Task: estimate the DFT-r2SCAN result for Pd1 Pt1 Se3 Te1 (Pc, No. 7) ((001) in-plane biaxial strain of +3%).
Answer: density of states N(E) averaged over approximately EF ± 0.4 eV 0.199 states/eV per atom

Task: estimate the DFT-PBE result for TiMo2N3 (P-3m1).
Answer: density of states N(E) averaged over approximately EF ± 0.4 eV 0.401 states/eV per atom, GH 218.0 GPa, Young's modulus (Voigt–Reuss–Hill average) 533.6 GPa, elastic modulus C11 540.2 GPa, elastic modulus C12 172.3 GPa and elastic modulus C13 194.6 GPa

Task: estimate the DFT-PBEsol result for ordered Sn₀.₂₅Ge₀.₇₅ (Cm, No. 8).
Answer: density of states N(E) averaged over approximately EF ± 0.4 eV 0.091 states/eV per atom

Q: What does DFT-PBE give for C4 Si1 Ta6 Zr1 (P-6m2, No. 187) (at the lattice parameters of Ta₆AlSiC₄)?
A: The density of states N(E) averaged over approximately EF ± 0.4 eV is 0.516 states/eV per atom.